Calculated properties

Q: What does r2SCAN meta-GGA give for tetragonal Ge2IrRuYb [I-4m2]?
A: The average Bader volume of Yb is 15.8 Å^3, the average Bader volume of Ru is 18.5 Å^3, the average Bader volume of Ir is 21.5 Å^3 and the average Bader volume of Ge is 16.2 Å^3.